First-principles data

formula, space group, theory, result, experiment
Bi2Mg4Te3I2, "P-3m1, #164", optB86b-vdW, E_form -0.74 eV atom⁻¹, -
CsZn4Sb3, "P-43m, #215", r²SCAN, theoretical density 4.86 g/cm³; energy of cohesion 1.90 eV atom⁻¹; density of states at the Fermi level 0.186 per eV per atom, -
AuReO4, Cmcm, r²SCAN, magnetic moment per atom 0.00 μB/atom, -
NiAs-type titanium(II) selenide, "P6_3/mmc, #194", r²SCAN, "width of the energy window where the principal components of Re ε differ in sign 0.00 eV; CIELAB chroma 9; L* colour parameter 70; a* (+ red, − green) 2; b* value 9; minimum plasma frequency over polarization directions 2.04 eV", -
K2TiS3, Cmcm, r²SCAN+rVV10, volume 25.9 Å³/atom, -
Zr2Se, "P6_3/mmc, #194", "r²SCAN+D4, for the best-conducting or the mean polarisation", energy of the first plasmon for the polarisation of highest conductivity or averaged over polarisations 9.22 eV, -
RaSr4, "I4/m, #87", PBEsol with the coupling to phonons, γ 13.36 mJ/(mol K²), -
Th2Sn, "P6_3/mmc, #194", r²SCAN, E_form -0.45 eV atom⁻¹, -
BaNiS2, "P4/nmm, #129", GGA-PBEsol, theoretical density 5.24 g/cm³; density of states at the Fermi level 0.33 per eV per atom, "density 4.93 g/cm³ (tetragonal, single crystal, from cell volume, X-ray)"
Fe3Ge, Fm-3m, GGA-PBEsol, smallest principal value of the phonon-limited resistivity tensor at room temperature 11.14 μΩ-cm; mean spin polarisation of the phonon-limited current 60 %; absolute value of the average spin polarisation of the phonon-limited current 60 %; max. current spin polarization P_max over all directions (e–ph scattering only) 60 %, -
Zr4Ni3CuPb4, "P-43m, #215", r²SCAN, magnetic moment per atom 0.00 μB/atom, -
SrCaSn2O6, "R3, #146", DD-r²SCANH with spin-orbit coupling, computed energy gap 6.01 eV, -